Simulation summary

1. Co<sub>4</sub>Th<sub>3</sub>Si<sub>4</sub> in Immm: PBE net magnetic moment μ 0.05 μB per atom
2. CuCaSrH<sub>6</sub> in P6<sub>3</sub>mc: PBEsol net magnetic moment μ 0.00 μB per atom
3. AcAsTe in Pnma: r2SCAN net magnetic moment μ 0.00 μB per atom
4. Pr4S5F2 in C2/m: r2SCAN (remark: 4f moments left out) net magnetic moment μ 0.00 μB per atom
5. Ta<sub>2</sub>BSe<sub>2</sub> in P-3m1: HSE06+D3 net magnetic moment μ 0.00 μB per atom
6. V<sub>2</sub>Cu<sub>2</sub>F<sub>15</sub> in P-1: r²SCAN+U (remark: the magnetic order is undecided) net magnetic moment μ 0.05 μB per atom
7. SnIn<sub>3</sub>CuP<sub>4</sub> in R3m: r²SCAN+rVV10 net magnetic moment μ 0.00 μB per atom
8. AgBaAs in P6<sub>3</sub>/mmc: PBE net magnetic moment μ 0.00 μB per atom
9. AlAgCa<sub>6</sub> in Pmn2<sub>1</sub>: PBE net magnetic moment μ 0.00 μB per atom
10. NbI<sub>2</sub>Cl in C2/m: r²SCAN+rVV10 net magnetic moment μ 0.00 μB per atom
11. Y<sub>2</sub>SrK<sub>2</sub>Se<sub>5</sub> in P2/m: r²SCAN+rVV10 net magnetic moment μ 0.00 μB per atom
12. CoCs<sub>3</sub>O<sub>3</sub>I in P2<sub>1</sub>/m: r²SCAN+U+rVV10 net magnetic moment μ 0.00 μB per atom
13. MgPb2As2 in R-3m: r²SCAN+rVV10 net magnetic moment μ 0.00 μB per atom
14. Mn<sub>5</sub>Cu<sub>4</sub>F<sub>18</sub> in P2<sub>1</sub>/c: r2SCAN (remark: the magnetic order is undecided) net magnetic moment μ 0.78 μB per atom
15. Zn<sub>2</sub>Th in P6/mmm: r2SCAN net magnetic moment μ 0.00 μB per atom
16. Mg3TeSeS in Cc: r²SCAN+rVV10 net magnetic moment μ 0.00 μB per atom
17. IrMnCdO<sub>6</sub> in P-31c: r2SCAN net magnetic moment μ 0.00 μB per atom
18. Ga<sub>4</sub>Pt<sub>2</sub>Li in P4/mmm: r2SCAN net magnetic moment μ 0.00 μB per atom
19. Mn<sub>3</sub>Sb<sub>2</sub>S<sub>6</sub> in C2: r²SCAN+rVV10 net magnetic moment μ 0.00 μB per atom
20. Lu<sub>5</sub>LiSe<sub>8</sub> in P-1: r²SCAN+rVV10 net magnetic moment μ 0.00 μB per atom
21. C<sub>6</sub>H<sub>12</sub>PON<sub>3</sub> in R3m: r²SCAN+D4 net magnetic moment μ 0.00 μB per atom
22. rock salt nickel oxide: r²SCAN+U+rVV10 net magnetic moment μ 0.00 μB per atom
23. CaPt2B in P6222: r2SCAN net magnetic moment μ 0.00 μB per atom
24. Sc3GeO in Pm-3m: PBE net magnetic moment μ 0.00 μB per atom